Calculations on O in place of one Ta atom 4.2 Å below the Si-terminated TaSi2(10-12) surface (O relaxes off the site) with rev-vdW-DF2 yield a height of O above the clean surface's top atoms of -3.17 Å, a displacement of O from the lattice site of 1.59 Å, a distance from O to the nearest Si of 1.75 Å, a distance from O to the nearest Ta of 2.16 Å, a Bader charge of O of -1.58 e and a largest displacement of a host atom of 0.49 Å.

With r²SCAN+rVV10 on r²SCAN geometries, we obtain for an interstitial metal atom, Zn, in a-SiN:H with hydrogen concentration of 20 at.% (total charge 0, sample mean over the set of cells) (remark: not checked against measurements; the glass is a bond-switching model; a lower path may be missing; the guest binds to a flaw of the glass in some cells) a barrier to migrate 10 Å from its lowest site of 2.33 eV.

With PBEsol (partly with r²SCAN force constants) + T-matrix and Boltzmann transport, we obtain for F incorporated on the As sublattice in GaAs (q = +2, F relaxed off-site, no electron–phonon scattering, defect density 1e20 cm⁻³) (remark: the same calculation in r2SCAN missed its lab check on dopants that give free carriers; the defect's scattering is probably a little low) a lattice thermal conductivity at 300 K (free paths limited by boundaries to 20 nm) of 4.22 W/(m K), a lattice thermal conductivity at 300 K (free paths limited by boundaries to 100 nm) of 6.87 W/(m K) and a lattice thermal conductivity at 300 K (free paths limited by boundaries to 1000 nm) of 10.3 W/(m K).

Calculations on the reaction Mo(CO)6 → Mo(CO)5* + CO* at a full inhibitor layer of pyrrole (bound by pyrrole → C4H4N* + ½ H2; 4.7 per nm²) on clean (110) surface of tungsten (cell footprint 1.48 nm²) with rev-vdW-DF2//r²SCAN+rVV10 (remark: not checked against measurements; an unconfirmed saddle; the inhibitors move aside, over an unknown barrier) yield a transition-state energy (relative to the separated reactants) of 1.20 eV, an activation barrier (from the adsorbed state) of 1.75 eV and a shift of the transition-state energy by the inhibitor (inhibited less uninhibited surface, each at its best site) of 6.04 eV.

Calculations on [Cu(C7H5O2)(H2O)2]⁰(aq) (T-shaped, singlet, ligand bound by 1 carboxyl O; ligand, in any protonation state: benzoate) with ωB97M-V/SMD//B3LYP-D4 with no outer waters yield a HOMO energy of -8.640 eV, a LUMO energy (may be a diffuse state) of 0.585 eV, a continuum solvation energy of -88.3 kJ/mol and a dipole moment of 8.37 D.

Calculations on gaseous OsO4 (name: osmium tetroxide) with CCSD(T)//ωB97X-D3(BJ) (remark: not checked against measurements; a large triples correction) yield a vertical electron affinity of 1.55 eV and an anion vertical detachment energy of 2.22 eV.

With r²SCAN+rVV10, we obtain for iPrOH adsorbed on Ge(100)-(2×1), with one H on each dimer atom (coverage 0.78 per nm², intact) a shortest nonbonded distance from adsorbate O to surface Ge of 3.34 Å.

Calculations on an adlayer of acac on Ru(10-15) (1.35 nm² cell, acac: acetylacetonate) with rev-vdW-DF2 yield a work function (0.7 per nm²) of 4.62 eV, a mean Bader charge per adsorbate (0.7 per nm²) of -0.77 e, a work function (1.5 per nm²) of 4.44 eV, a mean Bader charge per adsorbate (1.5 per nm²) of -0.80 e, a work function (2.2 per nm²) of 4.09 eV and a mean Bader charge per adsorbate (2.2 per nm²) of -0.81 e.

Calculations on monoclinic P21/c ZrO2 with 6.25% cation-site Al doping and 1.56% of O sites vacant for charge compensation (in-plane lattice fixed to the polar phase's (001) plane at -1% biaxial strain, most stable orientation of this phase, one Zr30Al2O63 special quasirandom structure) with r²SCAN (remark: not checked against measurements) yield an energy relative to the polar Pca21 film of -31.6 meV per formula unit.

Calculations on the reaction CH* → C* + H* on Al-terminated γ-TiAl(110) with rev-vdW-DF2 yield a C-H distance in the transition state (breaking bond) of 1.67 Å, a magnitude of the transition state's imaginary frequency (rigid slab) of 1091 cm-1, a net Bader charge on the adsorbate in the transition state of -2.43 e and a zero-point correction to the forward barrier of -0.14 eV.

With transition-state theory with Eckart tunneling on PW6B95-D3(BJ)//ωB97X-D3(BJ), we obtain for the gas-phase formation of Rh(C2H5)(PF3)2 and Zn(C2H5)Cl from RhCl(PF3)2 and Zn(C2H5)2 via ligand exchange (remark: not checked against measurements; overstated, as the saddle lies below the reactants) a log10 of the rate constant in cm³ molecule⁻¹ s⁻¹ (100 °C, high-pressure limit) of -9.6, a log10 of the rate constant in cm³ molecule⁻¹ s⁻¹ (200 °C, high-pressure limit) of -9.9, a log10 of the rate constant in cm³ molecule⁻¹ s⁻¹ (300 °C, high-pressure limit) of -10.9 and a log10 of the rate constant in cm³ molecule⁻¹ s⁻¹ (400 °C, high-pressure limit) of -11.8.

With HSE, we obtain for interstitial C next to interstitial F in diamond cubic Si [Fd-3m] (charge 0, spin 1/2, about Cs symmetry, nucleus: Si with 1 F at 1.66 Å, 1 C at 1.79 Å and 2 Si at 2.31 Å, 1.79 Å from the atom with the most spin) (remark: sensitive to the k-mesh; the isotropic part lacks core polarization) a principal ²⁹Si hyperfine value (smallest in size) of 40.6 MHz, a principal ²⁹Si hyperfine value (middle in size) of 41.5 MHz and a principal ²⁹Si hyperfine value (largest in size) of 42.3 MHz.

Calculations on the gas-phase dissociation GeH3Me → GeH3 + CH3 with CCSD(T)//ωB97X-D3(BJ) (remark: not checked against measurements) yield a bond dissociation energy at 0 K of 3.32 eV.

With TASK on r²SCAN geometries, we obtain for Ge (Fd-3m) with P on 0.781% of the Ge sites (3.4×10²⁰ cm⁻³) (periodic array of neutral dopants, at the undoped r2SCAN lattice, no spin-orbit coupling, conduction band edge taken at L) (remark: not checked against measurements) a number of free electrons per dopant of 1.

Calculations on TaCl5 on free-standing single-layer h-BN (undissociated, 0.74 molecules/nm²) with ωB97M-V//r²SCAN+rVV10 (remark: not checked against measurements) yield an adsorption energy (negative if bound) of -0.57 eV.

With r²SCAN-D4 on a saddle from the learned potential OrbMol-v2, we obtain for the gas-phase abstraction pathway from AlH(CH3)2 + Cl to Al(CH3)2 + HCl (remark: not checked against measurements; DFT didn't confirm this saddle) a transition-state electronic energy relative to the separated reactants (doublet path) of -116.0 kJ/mol.